Q: What does LDA give for a sheet of rhombohedral ZnIn2S4 in R3m (2 layers) (remark: doubtful)?
A: The work function is 7.26 eV.

Q: What does PBEsol give for a (100) slab of strontium bismuth antimonide (Sr₄BiSb) in I4mm, tetragonal (film thickness 10.0 Å)?
A: The work function is 2.45 eV.

Task: estimate the PBEsol result for a (110) slab of intermetallic NaPb in P4/mmm, tetragonal (film thickness 9.5 Å).
Answer: work function 3.40 eV

Task: estimate the HSE06 result for Sb substituting for Te in a sheet of WSTe (14.3% Sb) (remark: doubtful).
Answer: work function 5.99 eV

Task: estimate the PBE result for a (100) slab of Z-phase CrNbN (film thickness 7.6 Å) (remark: doubtful).
Answer: work function 4.00 eV

Task: estimate the LDA result for a (010) slab of lanthanum cadmium silicide (La₂CdSi) in Amm2, orthorhombic (film thickness 6.8 Å).
Answer: work function 3.23 eV

Task: estimate the r²SCAN+rVV10 result for a (010) slab of titanium silicide (TiSi) in Cmmm, orthorhombic (film thickness 10.3 Å).
Answer: work function 3.72 eV

Task: estimate the PBEsol result for a (100) slab of magnesium zinc oxide (Mg₃Zn₂O₅) in C2/m, monoclinic (film thickness 8.6 Å).
Answer: work function 5.12 eV

Q: What does PBE give for a Mg(Bi) center in a sheet of BiSbSeTe₂ (1 out of 4) (remark: doubtful)?
A: The work function is 5.18 eV.

Task: estimate the rev-vdW-DF2 result for a sheet of Fe2SSe in P4mm (3 layers) (remark: doubtful).
Answer: work function 4.57 eV

Q: What does LDA give for the (11-20) surface of GaN in R-3m (7.9 Å film)?
A: The work function is 4.84 eV.
Measurements on GaN (P63mc) find a work function of 4.1 eV.

Q: What does AM05 give for a (110) slab of Pb₅S₄Te in I4/m, tetragonal (film thickness 20.1 Å) (remark: doubtful)?
A: The work function is 4.19 eV.

Q: What does PBEsol give for a (010) slab of Zr₂HfCN₂ in Imm2, orthorhombic (film thickness 4.6 Å)?
A: The work function is 2.46 eV.

Q: What does PBEsol give for a (112̄0) slab of intermetallic Li₅In₄ in P3̄m1, trigonal (film thickness 7.1 Å)?
A: The work function is 3.96 eV.

Q: What does r2SCAN give for a (0001) slab of trigonal Te in P3₁21, trigonal (film thickness 7.9 Å)?
A: The work function is 4.69 eV.
In experiments on Te (P3121), the work function is 4.7 eV (polycrystal, preferred literature value).

Q: What does PBEsol give for a (0001) slab of hcp Cu in P6₃/mmc, hexagonal (film thickness 10.3 Å)?
A: The work function is 4.92 eV.
In experiments on Cu (Fm-3m), the work function is 4.6 eV (approximate value).